r2SCAN run on PtCuAg (I4mm) finished: mean Bader effective charge QB of Pt = -0.39 e, mean Bader effective charge QB of Cu = 0.29 e, mean Bader effective charge QB of Ag = 0.09 e
r2SCAN+rVV10 run on triclinic Eu(H2PO4)2 (P1, triclinic) finished: mean Bader effective charge QB of Eu = 1.69 e, mean Bader effective charge QB of H = 0.67 e, mean Bader effective charge QB of P = 3.87 e, mean Bader effective charge QB of O = -1.51 e
r2SCAN+rVV10 run on trigonal Th2PuSe3 (P-3m1, trigonal) finished: mean Bader effective charge QB of Th = 1.71 e, mean Bader effective charge QB of Pu = 1.34 e, mean Bader effective charge QB of Se = -1.59 e
r2SCAN run on orthorhombic CaYAu2 (Amm2, orthorhombic) finished: mean Bader effective charge QB of Ca = 1.39 e, mean Bader effective charge QB of Y = 1.72 e, mean Bader effective charge QB of Au = -1.56 e
r2SCAN+rVV10 run on orthorhombic SrCaAgTe3 (Cmcm, orthorhombic) finished: mean Bader effective charge QB of Ag = 0.00 e, mean Bader effective charge QB of Sr = 1.49 e, mean Bader effective charge QB of Ca = 1.45 e, mean Bader effective charge QB of Te = -0.98 e
r2SCAN+rVV10 run on orthorhombic CsTl3Br4 (Cmmm, orthorhombic) finished: mean Bader effective charge QB of Cs = 0.82 e, mean Bader effective charge QB of Tl = 0.68 e, mean Bader effective charge QB of Br = -0.71 e
r2SCAN+rVV10 run on PbH2F6 (C2/c) finished: mean Bader effective charge QB of Pb = 2.52 e, mean Bader effective charge QB of H = 0.76 e, mean Bader effective charge QB of F = -0.67 e
r2SCAN+rVV10 run on RaPo (Fm-3m) finished: mean Bader effective charge QB of Ra = 1.41 e, mean Bader effective charge QB of Po = -1.41 e
r2SCAN run on orthorhombic TaCo3Zn2 (Cmmm, orthorhombic) finished: mean Bader effective charge QB of Ta = 1.12 e, mean Bader effective charge QB of Co = -0.43 e, mean Bader effective charge QB of Zn = 0.09 e
r2SCAN+U run on Ba3MgPu2O9 (P-3m1) finished: mean Bader effective charge QB of Ba = 1.59 e, mean Bader effective charge QB of Mg = 1.76 e, mean Bader effective charge QB of Pu = 2.54 e, mean Bader effective charge QB of O = -1.29 e
r2SCAN run on hexagonal TiMoP (P-62m, hexagonal) finished: mean Bader effective charge QB of Ti = 1.38 e, mean Bader effective charge QB of Mo = 0.06 e, mean Bader effective charge QB of P = -1.44 e
r2SCAN run on tetragonal ScMg2Ag (I4/mmm, tetragonal) finished: mean Bader effective charge QB of Sc = 1.25 e, mean Bader effective charge QB of Mg = 0.55 e, mean Bader effective charge QB of Ag = -2.34 e
r2SCAN run on hexagonal Ta2Fe3Ir (P63/mmc, hexagonal) finished: mean Bader effective charge QB of Ta = 1.04 e, mean Bader effective charge QB of Fe = -0.10 e, mean Bader effective charge QB of Ir = -1.78 e
r2SCAN run on orthorhombic YbOsO3 (Cmcm, orthorhombic) finished: mean Bader effective charge QB of Yb = 1.91 e, mean Bader effective charge QB of Os = 1.69 e, mean Bader effective charge QB of O = -1.20 e
r2SCAN run on Ba2PdAu (Fm-3m) finished: mean Bader effective charge QB of Ba = 1.20 e, mean Bader effective charge QB of Pd = -1.25 e, mean Bader effective charge QB of Au = -1.15 e
r2SCAN run on tetragonal TiNbPdAl (P4mm, tetragonal) finished: mean Bader effective charge QB of Ti = 0.99 e, mean Bader effective charge QB of Nb = -0.32 e, mean Bader effective charge QB of Pd = -1.57 e, mean Bader effective charge QB of Al = 0.90 e